Calculated properties

r2SCAN meta-GGA predicts that Mg₂Pt₃Si (R3̄m, rhombohedral) has a B0 of 166 GPa. rigid-ion Morse (force field) gives Al₄ZrTi₂O₁₂ (R3̄, rhombohedral) a B0 of 254 GPa.